Computed values

amorphous InGaZnO4 (cooled at 270 K/ps), O atom (bonded to 1 In, 1 Ga and 2 Zn; 2.70 Å from the defect) at an O vacancy holding one H (charge -1; as H on metal; the missing O was bonded to 2 In and 2 Zn; nearest metals Zn at 1.8 Å, In at 2.1 Å, Zn at 2.1 Å, In at 2.4 Å and Ga at 3.3 Å) by HSE06 on r²SCAN geometries (remark: such values missed their lab check; a learned potential made the glass; it may ionize in a larger cell; metals trap two of the electrons, and in HSE06 such forms are almost never as stable as charge +1) => C_Q(¹⁷O) 4.89 MHz